{"formula": "pristine Ru(0001)", "case": "reaction HfCp(NMe2)3 → Hf(C5H5)(NMe2)2* + NMe2* (HfCp(NMe2)3 = (cyclopentadienyl)tris(dimethylamido)hafnium) at a full inhibitor layer of pivalic acid (bound by tBuCOOH → C5H9O2* + ½ H2; 3.8 per nm²), less one molecule per cell,, cell footprint 1.57 nm²", "xc": "r²SCAN+rVV10", "remark": "the inhibitors move aside, over an unknown barrier", "Bader charge of the reacting Ru atom at the transition state [e]": 0.14, "Bader charge of the reacting Hf atom at the transition state [e]": 2.27, "Bader charge of the reacting N atom at the transition state [e]": -1.08}